Q: What does PBEsol+DMFT give for CoPt4Ni4 (I4/mmm)?
A: The largest persistent d-electron local moment in the paramagnet is 1.344 Bohr magnetons, the maximum instantaneous local moment of a d shell is 1.806 Bohr magnetons and the quasi-particle mass in units of the bare band mass is 2.200.

Task: estimate the HSE result for ZrFe4Al8 (I4/mmm).
Answer: DOS near E_F (about ±0.4 eV) 0.314 states/eV per atom, spin polarization around the Fermi energy -16.85 % and maximum atom-resolved spin moment 2.409 Bohr magnetons

Q: What does vdW-DF2 give for ordered Ga₀.₆Al₀.₄P₀.₄Sb₀.₆ (R3m, no. 160) (remark: doubtful: it includes the strain energy of another functional's geometry)?
A: The heat of formation is -0.26 eV atom⁻¹.

Task: estimate the GGA-PBEsol result for Ta5Pd (Cmmm).
Answer: volume per atom 17.1 Å³/atom